Simulation summary

* layered hexagonal (held flat) AlN with Ga on 83.3% of the cation sites, stress-free, one quasi-random Ga40Al8N48 cell: r2SCAN+rVV10 V per cation 21.74 Å3, c/a lattice parameter ratio 1.400
* polar orthorhombic Hf0.5Zr0.5O2 (space group 29) with cation-site Sc at 6.25% and compensating O vacancies on 1.56% of the O sublattice, +1% biaxially strained (001) film, disorder represented by a single Hf15Zr15Sc2O63 SQS, concerted polarization flip via Pbcm as the oxygens pass between cations from one side of their plane to the other: r2SCAN+rVV10 cell volume per cation at the saddle point 33.12 Å3, calculated bandgap (at the transition state) 3.8 eV
* polar orthorhombic (Pca2_1) ZrO2, Y on 12.5% of cation sites, Ce on 6.25% of cation sites, compensating O vacancies on 3.12% of O sites, 0 GPa, Zr26Y4Ce2O62 quasirandom supercell, single configuration: r2SCAN+rVV10 (remark: the polar phase is strongly distorted) V per cation 34.83 Å3, mean polar displacement of the anions from their fluorite sites 0.206 Å
* wurtzite GaN with 25% Sc on the cation sublattice, film orientation (0001), -3% biaxial strain, Ga36Sc12N48 simulation cell, one quasi-random structure: r2SCAN+rVV10 V per cation 23.16 Å3, c/a lattice parameter ratio 1.681, average internal parameter u 0.3721, half the trace of the in-plane stress tensor (tensile positive) -11.1 GPa
* planar-constrained hexagonal h-AlN with 8.33% of the cations replaced by Sc, 0% biaxial strain relative to the wurtzite phase's (0001) plane, one Al44Sc4N48 SQS cell: r2SCAN+rVV10 V per cation 18.87 Å3, c/a lattice parameter ratio 1.406, half the trace of the in-plane stress tensor (tensile positive) -33.1 GPa
* B-doped rocksalt Ga0.75Sc0.25N with 8.33% of the cation sites substituted, 0 GPa, Ga32Sc12B4N48 quasirandom supercell, single configuration: r2SCAN+rVV10 V per cation 20.53 Å3
* wurtzite AlN with B on 16.7% of the cation sites, (0001) film at 0% biaxial strain, one quasi-random Al40B8N48 cell, uniform polarization reversal through the layered hexagonal structure: r2SCAN+rVV10 cell volume per cation at the saddle point 18.87 Å3, transition-state c/a ratio 1.585, calculated bandgap (at the transition state) 3.7 eV
* wurtzite GaN with In on 4.17% of the cation sites, stress-free, one quasi-random Ga46In2N48 cell, uniform polarization reversal through the layered hexagonal structure: r2SCAN+rVV10 cell volume per cation at the saddle point 22.52 Å3, transition-state c/a ratio 1.424, calculated bandgap (at the transition state) 1.8 eV
* polar orthorhombic (Pca21) HfO2 with Ca on 3.12% of the cation sites and compensating vacancies on 1.56% of the O sites, (111) film at -1% biaxial strain, one quasi-random Hf31CaO63 cell, uniform polarization reversal through the tetragonal structure: r2SCAN+rVV10 cell volume per cation at the saddle point 33.04 Å3, calculated bandgap (at the transition state) 4.4 eV
* Pca2₁ ZrO2 with 6.25% Sn on the cation sites, 0 GPa, Zr30Sn2O64 quasirandom supercell, single configuration: r2SCAN+rVV10 V per cation 33.90 Å3, mean polar displacement of the anions from their fluorite sites 0.280 Å
* antipolar orthorhombic Pbca ZrO2, at its own relaxed lattice constants: r2SCAN+rVV10 V per cation 33.64 Å3
* In-doped rocksalt AlN with 25% of the cation sites substituted, 0 GPa, Al36In12N48 quasirandom supercell, single configuration: r2SCAN+rVV10 V per cation 18.81 Å3
* tetragonal (P42/nmc) HfO2, clamped to the polar phase's (101) plane at 0% biaxial strain, in its own lowest orientation: r2SCAN+rVV10 V per cation 32.88 Å3, half the trace of the in-plane stress tensor (tensile positive) -1.0 GPa
* polar orthorhombic (Pca21) ZrO2 with 6.25% Ce on the cation sites, the dopants filling adjacent cation planes in turn, normal to the b axis, Zr30Ce2O64 cell at zero stress, coherent polarization reversal via the tetragonal structure: r2SCAN+rVV10 cell volume per cation at the saddle point 34.42 Å3, calculated bandgap (at the transition state) 2.6 eV
* zinc blende Ga0.75Sc0.25N doped with 4.17% B on the cation sites, 0 GPa, Ga34Sc12B2N48 quasirandom supercell, single configuration: r2SCAN+rVV10 V per cation 23.49 Å3
* Ge-doped, O-deficient polar orthorhombic Pca2_1 ZrO2 with Ge on 6.25% of cation sites and uncompensated vacancies on 3.12% of O sites, zero stress, single Zr30Ge2O62 SQS cell, homogeneous polarization switching with polar and spacer layers interchanged: r2SCAN+rVV10 cell volume per cation at the saddle point 34.12 Å3, calculated bandgap (at the transition state) 2.8 eV